First-principles data

the fcc Rh(111) / about 10 Å of melt-quenched W2N / fcc Rh(111) junction, mean of 3 small samples, listed from the bottom up, close-packed rows parallel, the two leads aligned by r²SCAN (remark: this method missed its lab check; a learned potential made the glass; it has moments that may be an artifact) -> rigid work of separation (at the weakest rigid cut) 3.73 J/m², relaxed work of separation (at the weakest rigid cut) 3.55 J/m²